[r2SCAN shifted to the HSE06 gap] Ba3ClN5OSi3 [#9]: n (E ∥ b, λ = 589 nm) = 2.04, refractive index at 589 nm for light polarized almost perpendicular to the bc plane = 2.05, refractive index (589 nm, 4° from c) = 2.08
[r²SCAN] AgCu3 [#194]: atomic volume = 12.9 A^3/atom